Formula & Symmetry & Case & Theory & Volume per atom [Å3/atom] \\
\hline
Li$_{3}$YP$_{2}$ & P$\bar{3}$m1 & - & WC & 16 \\
HfSe$_{2}$ & R$\bar{3}$m & under 4 GPa & rev-vdW-DF2 & 23 \\
Mg6RhIn2 & P-62m & - & SCAN & 20 \\
Cs$_{3}$CuF$_{6}$ & P$\bar{1}$ & - & PBEsol & 20 \\